r2SCAN ΔSCF on r2SCAN+rVV10 geometries gives a surface Ta atom (bonded to 10 Ta, and to Cl of the adsorbate; 0.1 Å above the adsorbate-free surface's top heavy atom; one of 8 alike) beside reacted WCl5 (split into ClW (on Ta) and 4 × Cl (on Ta)) on pristine Ta(110) (surface coverage 0.81 nm⁻²) (remark: its lab check passed, but had no case like this; other products may be lower) a core-level Ta 4f7/2 binding energy (from the Fermi level, calibrated to one measured line) of 22.06 eV, a core-level Ta 4f7/2 binding-energy shift (relative to the substrate's own line) of 0.49 eV, an initial-state part of the Ta 4f7/2 shift (relative to the substrate's own line) of 0.58 eV and a final-state (screening) part of the Ta 4f7/2 shift (relative to the substrate's own line) of -0.09 eV.